1. Ta3Te4S2 in C2/m: r2SCAN net magnetic moment 0.00 μB per atom